{"formula": "low-density amorphous InGaZnO4 (5.24 g/cm³) with one O atom replaced by N", "case": "charge -1, as a nitride ion, with N bonded to Ga at 1.86 Å, Zn at 1.95 Å, Zn at 1.96 Å, In at 2.12 Å", "xc": "r2SCAN", "remark": "a learned potential made the glass", "highest harmonic LVM wavenumber of the defect in a rigid host [cm^-1]": 741, "Bader charge on that N atom [e]": -1.58}